First-principles data

Formula; Symmetry; Theory; Fermi-level DOS projected onto Ag 4d orbitals (per eV per Ag atom); Fermi-level DOS projected onto F 2p orbitals (per eV per F atom)
K4Ag3F10; I4/mmm; r2SCAN meta-GGA; 0.76; 0.16